DFT results

Calculations on LiCuZnHfS$_{4}$ (space group P222) with vdW-DF3-opt2 yield an ω$_{max}$(Γ) of the simulation cell of 398.8 cm-1 and an energy relative to the composition-weighted average of Cu$_{2}$ZnHfS$_{4}$ and Li$_{2}$ZnHfS$_{4}$ in their P$\bar{4}$2m forms of 4.406 meV atom⁻¹.

Calculations on HgSnS(11$\bar{2}$0) surface (space group P3m1) (9.9 Å thick layer) with DFT-HSE06 yield a VBM depth below vacuum of 4.99 eV.

With PBEsol+SOC, we obtain for Li incorporated on the Zr sublattice (LiZr) in zirconium germanate (space group I4$_{1}$/a) (on 1 of 8 sublattice sites) a net μ$_{spin}$ per cell of 2.998 μB, a maximum site-projected spin moment of 0.273 μB and a maximum absolute local orbital moment of 0.004 μB.

With DFT-r2SCAN, we obtain for MnFe$_{5}$Co$_{2}$ (space group Cmm2) a calculated energy gap of 0.00 eV.

With DFT-r2SCAN, we obtain for Pt$_{7}$Cu$_{4}$(010) surface (space group P$\bar{1}$) (4.6 Å thick layer) a specific surface energy of 2.03 J/m².

Calculations on Cd$_{4}$MnS$_{4}$Se(100) surface (space group I$\bar{4}$) (13.8 Å thick layer) with MACE-MPA-0 (machine-learned potential) yield a specific surface energy of 0.64 J/m².

With DFT-HSE06, we obtain for the (11-20) surface of SrSbAsO6 (space group P312) (10.2 Å film) a calculated minimum direct band gap of 4.277 eV.

With DFT-PBEsol, we obtain for cadmium metagermanate perovskite(001) surface (space group Pnma) (10.5 Å thick layer) a specific surface energy of 0.96 J/m².

Calculations on a neutral Ca vacancy in Ca2Au3Ga4Al (space group P-4m2) (30-atom cell, from the pure elements) with r²SCAN+rVV10 (remark: doubtful: it includes the strain energy of another functional's geometry) yield a formation energy E$_{f}$ of 3.59 eV.

With v2-sregTM, we obtain for magnesium silicide (space group P$\bar{6}$2m) an electronic density of states near the Fermi level (within about 0.4 eV) of 0.227 states/eV per atom.

Calculations on the (001) surface of Pb4CdS5 (space group Immm) (10.3 Å film) with DFT-PBEsol yield a specific surface energy of 0.68 J/m².

Calculations on a (100)-oriented film of CuAsSe$_{2}$ (~8 Å thick, indexed on the ordered crystal's axes, outermost As replaced by P) with DFT-PBEsol yield a VBM depth below vacuum of 5.12 eV.

With DFT-HSE06, we obtain for NbAu(100) surface (space group Cmme) (7.2 Å thick layer) an electronic density of states near the Fermi level (within about 0.2 eV) of 0.500 states/eV per atom.

With DFT-PBEsol, we obtain for the (100) surface of TaRhNiZn (space group I-4m2) (3.9 Å film) a specific surface energy of 2.38 J/m².

With DFT-r2SCAN, we obtain for In$_{6}$AsP$_{5}$ (space group P31m) a volume of 26.2 Å³/atom.

Calculations on a neutral Sc-on-Y antisite in Y2Sc2O (space group P4/mmm) (30-atom cell, from the pure elements) with DFT-r2SCAN yield a formation energy E$_{f}$ of 0.30 eV.

Calculations on Ni incorporated on the Si sublattice (NiSi) in Mn$_{2}$CoSi (space group Pmmm) (on 1 of 8 sublattice sites) with DFT-PBEsol yield a substitution energy E$_{sub}$ of 2.09 eV.

Calculations on Cu incorporated on the Zn sublattice (CuZn) in Zn$_{4}$B$_{6}$O$_{13}$ (space group I$\bar{4}$3m) (on 1 of 8 sublattice sites) with PBEsol+SOC yield a net μ$_{spin}$ per cell of 0.988 μB, a maximum site-projected spin moment of 0.613 μB and a maximum absolute local orbital moment of 0.102 μB.

Calculations on a neutral Nb vacancy defect (VNb) (next to 4 C and 2 N) in ZrNbCN (space group Pmm2) (relative to the pure elements, supercell of 32 atoms) with MS1 (remark: doubtful: it includes the strain energy of another functional's geometry) yield a formation energy E$_{f}$ of 3.94 eV.

Calculations on MnCu2Al Heusler alloy (space group Fm-3m) with MACE-MPA-0 (machine-learned potential) yield a formation enthalpy of -0.14 eV/atom.

With DFT-r2SCAN, we obtain for Zn substituting for Co in RuFeCoGa (space group F-43m) (25% Zn) an a-axis lattice constant of 5.880 Å, a ⟨d$_{NN}$⟩ (dopant site, 8-fold coordination) of 2.599 Å and a relative variation of the volume per atom of 1.733 %.

With PET-OMat-S (machine-learned potential), we obtain for TaNb$_{2}$Ag$_{6}$ (space group R$\bar{3}$m) a formation enthalpy of 0.29 eV/atom.

With DFT-r2SCAN, we obtain for a neutral Ba vacancy defect (VBa) in Ba$_{2}$TlNbO$_{6}$ (space group R$\bar{3}$) (40-atom supercell) an average outward breathing displacement of the defect's nearest neighbours of 0.120 Å and a maximum change in position of a host atom of 0.266 Å.

With AM05, we obtain for ordered CdSe$_{0.6}$Te$_{0.4}$(010) surface (space group R3m) (6.6 Å thick layer) (remark: doubtful: it includes the strain energy of another functional's geometry) a specific surface energy of 0.31 J/m².

With DFT-PBEsol, we obtain for CoNiCu$_{6}$ (space group P3m1) a formation enthalpy of 0.05 eV/atom.

Calculations on O incorporated on the H sublattice (OH) in a sheet of LuHCl (on 1 of 8 sublattice sites) with DFT-PBEsol (remark: doubtful) yield a work function Φ of 3.67 eV.

Calculations on TaPd$_{11}$Sn$_{4}$ (space group P4/mmm) (pair in the middle configuration) with DFT-r2SCAN yield a calculated HOMO-LUMO energy gap ΔE$_{HL}$ of 0.000 eV.

Calculations on PtAl8 (space group I4/mmm) with DFT-r2SCAN yield an electronic density of states near the Fermi level (within about 0.4 eV) of 0.371 states/eV per atom.

Calculations on W incorporated on the Ta sublattice (WTa) in ScTaRuFe (space group F$\bar{4}$3m) (on 1 of 8 sublattice sites) with DFT-r2SCAN yield an electronic density of states near the Fermi level (within about 0.4 eV) of 0.489 states/eV per atom.

With PET-OMat-S (machine-learned potential), we obtain for Ag incorporated on the Ti sublattice (AgTi) in ZrTiCu (space group P4/nmm) (on 1 of 8 sublattice sites) a substitution energy E$_{sub}$ of 1.01 eV.

With DFT-HSE06, we obtain for calcium pyroniobate(110) surface (space group C2/m) (16.4 Å thick layer) a calculated minimum direct band gap of 5.453 eV.

Calculations on SrCa$_{2}$Cu$_{9}$(100) surface (space group C2/m) (12.6 Å thick layer) with optB88-vdW yield a work function Φ of 2.87 eV.